DFT results

crystal  space group  method  remark  enthalpy of mixing ΔH_mix from the C2/m end members Bi2Te2O7 and Sb2Te2O7 [meV/atom]
BiSbTe2O7  C2  PBEsol  doubtful: the cell and its end members may not have kept one structure  -5.746